Crystal & Symmetry & System & expt. & Theory & Remark & Result \\
\hline
InP & - & +1.6% uniaxial strain along [110] & - & OFR2 & - & energy relative to the unstrained cell 1.662 meV/atom; uniaxial stress, positive in tension 1.361 GPa \\
monoclinic NaAlTe2 & C2 & - & - & PBEsol & - & hole mass (harmonic mean over directions) 1.164 m_e \\
trigonal CaScCu2Ge2 & P-3m1 & - & - & SevenNet-0 (machine-learned potential) & - & bulk modulus 75 GPa \\
stannite Cu2ZnGeS4 & I-42m & +0.8% uniaxial strain along [001] & unstrained Cu2ZnGeS4 (stannite, I-42m): band gap 2.25 eV (300 K, direct) & HISS & - & computed band gap 2.38 eV \\
LaY3Sc4Sb4 & I4mm & - & - & r²SCAN & - & density of states within about 0.4 eV of the Fermi level 0.825 states/eV per atom; highest zone-centre vibration of the computed cell 251.4 cm⁻¹; energy of mixing from YScSb and LaScSb in the P4/nmm structure 15.05 meV/atom \\
trigonal ZrSSe & P3m1 & +2% biaxial strain in the (0001) plane & - & r²SCAN+D3(BJ) & - & volume 24.8 Å³ per atom \\
Cu2TaNbO6 & C2/m & - & - & r²SCAN & - & volume 13.8 Å³ per atom \\
hexagonal Zr3PdPtNiAl3 & P-6 & - & - & MACE-MPA-0 (machine-learned potential) & without LO-TO splitting & top optical phonon 295 cm⁻¹ \\